First-principles data

Crystal & Functional & VBO (InN relative to Cu$_{2}$O) [eV] & CBO (InN relative to Cu$_{2}$O) [eV] \\
\hline
InN(10$\bar{1}$0) (P6$_{3}$mc) on Cu$_{2}$O(111) (Pn$\bar{3}$m) & r2SCAN+rVV10 with HSE06 band edges & -0.358 & -1.63 \\